Calculations on CrMoN2 in Pmm2 with MACE-MPA-0 (machine-learned potential) yield a cell volume per atom of 9.1 Å^3/atom.